| Formula | Space group | Case | Functional | Mean atomic volume [A^3/atom] |
|---|---|---|---|---|
| AgLiCuS2 | No. 119 | at 8 GPa | PET-OMat-S (machine-learned potential) | 15 |